A lanthanum atom occupying a magnesium lattice site in Mg3CdTe4 (space group P-43m, No. 215) (alloy with ordered site occupancies) was studied in r2SCAN+rVV10 (remark: this charge state isn't settled), where its nearest-neighbour La–Te distance, charge state 0 equals 3.20 Å, its La off-site displacement, q = 0 equals 0.04 Å, its nearest-neighbour La–Te distance, charge state -1 equals 3.12 Å and its La off-site displacement, q = -1 equals 0.25 Å.